compound; symmetry; system; functional; remark; result
T2-molybdenum borosilicide; -; (213) slab; r²SCAN; -; surface energy 2.84 J/m²
cubic Rb2KInF6; -; (111) slab; r²SCAN; perhaps lowered by a distortion; surface energy 0.33 J/m²
rhombohedral RbLaO2; R-3m; -; r²SCANh; -; net moment 0.00 μB per atom
trigonal strontium zinc niobate; P-3m1; -; r²SCAN; -; calculated least direct gap 3.58 eV
stannite-type CFTSe; -; (111) slab; r²SCAN; may be polar; surface energy 0.41 J/m²
orthorhombic Rb2BaO2; Pbcn; -; PBE0, of the electrons alone, at long wavelengths; -; "birefringence 0.079; refractive index 1.738"
orthorhombic Sc7Rh2Se2; Imm2; -; r²SCAN; -; "density 5.06 g/cm³; energy above competing phases -14 meV/atom; cohesive energy 5.10 eV/atom; states at Fermi level 0.66 per eV per atom"
orthorhombic Ca7Bi3O2; Cmmm; -; r²SCAN; -; "ratio of the second-greatest to the greatest of the three principal plasma energies 0.88; share of sunlight that a flat surface absorbs 68 %; plasmonic quality −ε1/ε2 at 1550 nm 0.26; reflectance at 1550 nm 50 %; contrast of the reflectance between polarisations at 1550 nm 16 points"
tetragonal NiSi3P4; I-42m; -; r²SCAN; -; electronic permittivity by r2SCAN 16.02
cubic NaHf3N4; Pm-3m; -; r²SCAN; -; "shear modulus 188 GPa; Young's modulus 450 GPa"
triclinic SrAs2S4; P1; -; HSE06 with spin-orbit coupling where it matters, averaged at 300 K, over all directions; -; mean hole mass in HSE06 1.61 mₑ
monoclinic HfTi5N5; C2/m; -; r²SCAN; -; volume 10.8 Å³ per atom